{"compound": "HgGeF6", "space_group": "P4/mmm", "method": "LDA", "formation energy per atom [eV per atom]": -1.9}
{"compound": "HfMoSe2Te2", "space_group": "P2/m", "method": "rev-vdW-DF2", "formation energy per atom [eV per atom]": -0.6}